Simulation summary

Crystal; Case; Functional; Remark; O 1s binding energy (referenced to the vacuum level of the adsorbate-free surface, calibrated to one measured line) [eV]; ΔBE(O 1s) vs. the substrate peak [eV]
(101) surface of α-cristobalite SiO2 bearing 2.4 trimethylsiloxy and 2.4 OH groups per square nanometer; "O atom (in O3; bonded to O, and to C of the surface; accepting an H bond from O) of reacted O3 (turned into CH3O3 (with CH3 from the slab, on Si)), coverage 0.61 × 10¹⁴ cm⁻²"; HSE06 ΔSCF on r2SCAN+rVV10 geometries; "its lab check passed, but had no case like this; one of several forms of this termination; other products may be lower; less sure, as electrons probably drifted into a level that the hole pulls down"; 539.10; 1.87